{"compound": "CO release from adsorbed Ir(acac)(CO)2, leaving Ir(acac)(CO)* and CO*, over Ir(211) at a precoverage of 7.7 NH per nm²", "system": "1.82 nm² cell, acac: acetylacetonate", "method": "rev-vdW-DF2", "remark": "the barrier may be far too high, as the path may not begin at the reactant's lowest pose; the surface itself rearranges; the layer rearranges into a higher form than its reference, and a lower one may exist", "Ir-C distance in the transition state (breaking bond) [Å]": 2.69, "magnitude of the transition state's imaginary frequency (rigid slab) [cm-1]": 86, "net Bader charge on the adsorbate in the transition state [e]": -0.86, "zero-point correction to the forward barrier [eV]": -0.02}